Calculated properties

tetragonal strontium aluminum tantalate (Sr2AlTaO6) [P4/mmm, tetragonal] (under biaxial strain of +1.5% in the (001) plane, other dimensions fixed) was studied in SCAN, where its hole mass (harmonic mean over directions) equals 1.289 m_e.